Within transition-state theory on optB88-vdW//r2SCAN+rVV10, the reaction RuO4 → RuO4* (in which the surface's Si-N bond parts) at a full inhibitor layer of benzenethiol (bound by PhSH + NH2* → C6H5S* + NH3; 3.4 per nm²) on non-crystalline Si₃N₄ with 4.3 surface NH₂ and 4.3 surface NH per square nanometer (1.16 nm² slab cell, gas phase at 10 Pa) (remark: not checked against measurements; from a constrained structure, not a true saddle; its edge-sharing tetrahedra may be unusually reactive; one patch of a glass that a learned potential made; the final products' energy is unknown; the slab has a lower form; with estimated vibrations) is found to have a log10 of the net rate per site in s⁻¹ at 150 °C, ignoring competing reactions of -32.1, a log10 of the net rate per site in s⁻¹ at 250 °C, ignoring competing reactions of -25.8 and a log10 of the net rate per site in s⁻¹ at 350 °C, ignoring competing reactions of -21.5.

a free-standing (001) film of 6 cation layers cut from tetragonal (P42/nmc) HfO2 (indexed on a 3.6 × 3.6 × 5.2 Å cell, with 2 NH3 taken up on each face per 25 Å² cell) was studied in r2SCAN+rVV10 (remark: not checked against measurements; it may have no barrier to the lower form; only metastable), where its layer-averaged bond length for cation layer 1 (layer 1 outermost, both faces averaged) equals 2.101 Å, its layer-averaged bond length for cation layer 2 (layer 1 outermost, both faces averaged) equals 2.120 Å and its layer-averaged bond length for cation layer 3 (layer 1 outermost, both faces averaged) equals 2.131 Å.

Within HISS, a Ge dangling bond (backed by two Si and one Ge) with added H near the interface of SiO2 on relaxed Si0.5Ge0.5(001) (located in Si₀.₅Ge₀.₅, interface 1 at a distance of 0.9 Å) (remark: one site in one model; a lower structure may be missing; the same calculation in HSE06 missed its lab check) is found to have an E_bind of H (isolated-atom reference, positive = stable against loss of the atom), same charge 0 with and without the atom of 3.34 eV, a hydrogen binding energy referenced to the free atom (Fermi energy at the Si₀.₅Ge₀.₅ valence-band maximum, positive if favourable) of 3.34 eV, a hydrogen binding energy referenced to the isolated atom (Fermi energy at the center of the Si₀.₅Ge₀.₅ bandgap, positive if favorable) of 3.34 eV and an energy gain on capture of a neutral H atom from vacuum (Fermi level at the Si₀.₅Ge₀.₅ conduction-band minimum, positive if exothermic) of 2.75 eV.

Within PBEsol on r2SCAN geometries, the model's 6 O atoms bonded to four Al in the amorphous Al2O3 in a stack of Al₂O₃ (amorphous) between the (0001) faces of two ruthenium electrodes (remark: atoms' shifts narrowly missed their lab check; one small model of the interface; the stack has a lower, rebuilt form; the shift's zero is unsure by a few tenths of an eV) is found to have a mean oxygen 1s core-level binding-energy shift (initial state) from the average over the amorphous Al₂O₃ region 3 to 5.5 Å from the metal of 0.21 eV, a minimum initial-state contribution to the O 1s binding-energy shift, measured from the mean line 3 to 5.5 Å into the amorphous Al₂O₃ from the metal of -0.05 eV and a maximum initial-state contribution to the O 1s binding-energy shift, measured from the mean line 3 to 5.5 Å into the amorphous Al₂O₃ from the metal of 0.47 eV.

the Ru/o-Hf₀.₅Zr₀.₅O₂/Ru stack in short circuit ((001)-oriented Pca2_1 film, (0001)-oriented metal) (single-domain ordered-alloy slab with 8 cation planes, hexagonal close-packed ruthenium strained to match it, abrupt contacts, P = 0 for cubic fluorite) was studied in RPBE on r2SCAN+rVV10 geometries (remark: the same calculation in r2SCAN+rVV10 missed its lab check; the electrode is strained by up to 5.9%; includes any change in the interface's bonding), where its electron barrier change ΔΦn upon polarization switching (away from the electrode minus toward it) equals -0.20 eV.

Mo(CO)₆ adsorbed on hydroxylated m-ZrO₂(1̄11), 4.5 bridging OH nm⁻² (associative (non-dissociative) adsorption at 0.75 nm⁻²) was studied in RPA@PBEsol//r2SCAN+rVV10 (remark: not checked against measurements), where its adsorbate binding energy Eb (more negative = stronger binding) equals -0.55 eV.

Within GGA-PBEsol, the Σ = 59 (553) symmetric tilt grain boundary about the [11̄0] axis in fcc Rh (remark: the same calculation in r2SCAN missed its lab check) is found to have an excess energy of the grain boundary per unit area of 1.434 J/m2.

L12 Cu3Au [Pm-3m] was studied in r2SCAN with spin–orbit coupling (remark: not checked against measurements), where its ballistic-limit conductance per cross-sectional area, current crossing the (001) plane equals 0.739 ×10¹⁵ S/m², its ballistic-limit conductance per cross-sectional area, current crossing the (110) plane equals 0.789 ×10¹⁵ S/m², its ballistic-limit conductance per cross-sectional area, current crossing the (111) plane equals 0.787 ×10¹⁵ S/m² and its ⟨G/A⟩ in the ballistic limit, averaged over all plane normals equals 0.770 ×10¹⁵ S/m².

the gas-phase dissociative ionization e⁻ + GaMe(NCO) → Ga(NCO)⁺ + CH3 + 2 e⁻ was studied in ωB97M-V//ωB97X-D3(BJ) (remark: not checked against measurements), where its minimum energy thermochemically required for the reaction at 0 K equals 10.74 eV.

Within LAK on r2SCAN geometries, an O atom (bonded to 1 In, 1 Ga and 1 Zn; 3.36 Å from the defect) at an O vacancy holding one H (charge -1; as H on metal; the missing O was bonded to 2 In, 1 Ga and 1 Zn; nearest metals Ga at 1.7 Å, Zn at 2.6 Å, In at 2.6 Å, In at 3.0 Å and Zn at 3.4 Å) in low-density amorphous InGaZnO₄ (4.75 g/cm³) (remark: such values missed their lab check; a learned potential made the glass; it may ionize in a larger cell; metals trap two of the electrons, and in HSE06 such forms are almost never as stable as charge +1; includes a lasting rearrangement of the glass) is found to have an electric quadrupole coupling constant C_Q of the O-17 nucleus of 5.11 MHz.

NH(ads) + O(ads) → OH(ads) + N(ads) on Al/Ni-terminated NiAl(110) was studied in r2SCAN+rVV10//rev-vdW-DF2 (remark: the same calculation in rev-vdW-DF2 missed its lab check), where its activation energy relative to the separately adsorbed reactants equals 1.82 eV.

Within transition-state theory on PBEsol with r2SCAN+rVV10's prefactor, a lone Cu adatom on the Ga-alloyed W(110) surface, with Ga in 25% of top-layer sites (remark: not checked against measurements; the added element's arrangement is assumed; the prefactor is assumed, and may be tenfold off) is found to have a per-path rate constant for adatom exchange with a surface atom at 25 °C of 0.022 s⁻¹, a per-path rate constant for adatom exchange with a surface atom at 100 °C of 13 s⁻¹, a per-path rate constant for adatom exchange with a surface atom at 250 °C of 19000 s⁻¹ and a per-path rate constant for adatom exchange with a surface atom at 400 °C of 1.1e+06 s⁻¹.

Within r2SCAN on r2SCAN+rVV10 geometries, a C atom (in C5H5Hf; bonded to H, 2 C and Hf; one of 5 alike) of the adsorbed product of the step O-H* + (O)2Hf(C5H5)(NMe2)* → (O)3Hf(C5H5)* + HNMe2 (earlier: HfCp(NMe2)3 binds at O-H and loses NMe2 as HNMe2, then the grafted group loses NMe2 as HNMe2 to another O-H) on amorphous SiO₂ surface at a coverage of 4.1 OH per nm² (adsorption density 0.69 nm⁻²) (remark: one small patch, and a learned potential made the glass; the surface is metastable, as it has a lower form; the product may have lower forms) is found to have a C Bader charge (ground state) of -0.24 e, a Bader charge on C in the core-hole state, including the charge of the hole of -1.28 e, an adsorbate Bader electron gain in the core-hole state (overstates charge transfer) of 0.19 and a CLS_max − CLS_min for C 1s over like atoms (initial state) of 0.10 eV.

Within r2SCAN+rVV10, the band of the antisymmetric C-H stretch of CH3 bonded to Si (6 modes per cell) at the reacting site after the step O-H* + SiMe3(NMe2) → O-SiMe3* + HNMe2 on hydroxylated bixbyite-type In₂O₃(111) (3.4 bridging OH nm⁻²) (lateral cell size 1.8 nm²) (remark: such values missed their lab check in r2SCAN+rVV10; noisy force constants; the product may have lower forms) is found to have an ω_harm (intensity-weighted mean) of 3077 cm-1, an anharmonic frequency (Morse estimate) of 2948 cm-1 and a harmonic frequency with H replaced by D of 2275 cm-1.

H interstitial at the 90° Shockley partial dislocation in Si (silicon) [#227] (Burgers vector 1/6⟨112⟩, line along ⟨110⟩, glide plane (111), core structure: glide set, with the double-period reconstruction, one defect per 15.4 Å of line) was studied in r2SCAN meta-GGA, where its nearest-neighbor distance of H at the dislocation core, charge state +1 equals 1.62 Å, its Loewdin partial charge of the hydrogen atom at the dislocation core, for overall defect charge +1 equals -0.09 e, its distance from the dislocation core center to the most stable site, q = +1 equals 1.7 Å and its excess Voronoi volume of its most stable site in the clean dislocation core, for charge state +1 equals -0.5 %.

Within rev-vdW-DF2, the reaction Ru(C6H6)(chd)* + O* → Ru(cyclo[CCHCHCHCHCH])(chd)* + OH* on Ru(10-15) (chd: 1,3-cyclohexadiene) (remark: this method puts whole depositions too far uphill) is found to have a ΔE of reaction with adsorbates at infinite separation of -1.55 eV.